DFT results

europium zinc silicide (EuZnSi) [#194]; r²SCAN; magnitude of the Zn quadrupole coupling constant: 26.2 MHz; position of the highest-frequency peak in the zinc NQR spectrum: 7.87 MHz; main component V<sub>zz</sub> of the EFG tensor at Si: -0.93 ×10²¹ V/m²; η of the EFG at Si: 0.00